BaZnO2 (P3121) was studied in r2SCAN+rVV10, where its depth of the in-gap state of the self-trapped hole equals 0.79 eV and its hole self-trapping energy equals 0.28 eV.
C6N6O3 (P21) was studied in r2SCAN+rVV10, where its depth of the in-gap state of the self-trapped hole equals 0.40 eV and its hole self-trapping energy equals 0.14 eV.